DFT results

Crystal & Space group & Method & Theoretical band gap [eV] \\
\hline
EuMnPO & Pmc2$_1$, no. 26 & HSE & 0.25 \\
Ti2I3Cl3 & Amm2 & HSE & 2.24 \\